Simulation summary

We ran r2SCAN meta-GGA on Cl6K2LiSc (#225) and found that its volume per atom is 25 Å3/atom.
We ran DFT (PBEsol) on CaCd4Sb4Zr (#10) ((001) plane strained biaxially by -1.5%, remaining dimensions unchanged) and found that its energy relative to the unstrained structure is 5.529 meV per atom and its direction-averaged in-plane stress σip (positive for tension) is -2.106 GPa.